Calculated properties

According to r2SCAN+rVV10, CuI (space group Cmcm, #63) has a theoretical band gap of 1.31 eV. In the lab, CuI (γ, F-43m) shows a band gap of 3.1 eV (direct).